Simulation summary

With TASK, we obtain for an O vacancy near the interface of amorphous SiO2 on amorphous InGaZnO4 (5.4 Å into the amorphous InGaZnO4 from interface 1, at a site bonded to 2 Ga + 1 In + 1 Zn) (remark: one site in one model; the glass itself may hold the carrier; not converged with the cell's size; a lower structure may be missing; the same calculation in HSE06 missed its lab check) an E(+2/0) − EV, with EV of amorphous InGaZnO4 of 2.16 eV.
Calculations on extra O atom at an interstitial site near the amorphous Al2O3/amorphous InGaZnO4 interface (3.9 Å into the amorphous InGaZnO4 from interface 1, bonded to 1 Ga + 2 O at charge +2, bonded to 1 Ga + 2 In at charge -2) with r²SCAN (remark: one site in one model; a metastable level in HSE06; the glass itself may hold the carrier; the same calculation in HSE06 missed its lab check) yield an E(0/-1) − EV, with EV of amorphous InGaZnO4 of 0.73 eV and an E(-1/-2) − EV, with EV of amorphous InGaZnO4 of 0.84 eV.